First-principles data

Compound	Space group	Method	Formation enthalpy [eV atom⁻¹]
Be3P2	Ibam, no. 72	r²SCANh	-0.32
ScPt3B	Pma2	r2SCAN	-0.90
ordered AgHf0.5Ti0.5O5As	Pna21, no. 33	r²SCAN+rVV10	-1.97
ScSeBr	Pmmn, no. 59	r²SCAN+rVV10	-1.96
ReNbTi2	Fm-3m, no. 225	r2SCAN	-0.13
LuPr2CsI2O12	R-3, no. 148	r²SCAN0	-1.94
Al4GeO8	P42/nnm, no. 134	r2SCAN	-2.95
Sr7LaBi6Br2	Cm	r²SCAN+rVV10	-1.29
Pd4LiO5	P42/m, no. 84	r2SCAN	-0.84
Ge3W2O12	R-3c, no. 167	r2SCAN	-1.96
As4S3	P213	r²SCAN+rVV10	-0.11
ordered Ta1.25Nb0.75O3	P321, no. 150	HSE06	-2.29
SnGa4Te9	P4, no. 75	r²SCAN+rVV10	-0.30
NiScC2	P4/nmm, no. 129	r2SCAN	-0.37
Al3OsTa2	P63/mmc, no. 194	PBEsol	-0.38
In8Pb2Sn	I4/mmm	r2SCAN	0.03
Ca3Y2C10	C2/m	r2SCAN	-0.23
TiScN2	R-3m, no. 166	r²SCAN+rVV10	-2.15
HfPbO4	Cmmm, no. 65	r2SCAN	-2.35
PtCo5	Cmmm, no. 65	r2SCAN	-0.04
ThPo4Te	Cmcm, no. 63	r²SCAN+D4	-0.59
GaGe2AsH2Cl2	P3m1, no. 156	r²SCAN+rVV10	-0.43
MgLa2O4	P42/ncm, no. 138	r2SCAN	-3.45
CdCs2GeS4	Pca21, no. 29	r²SCAN+rVV10	-1.04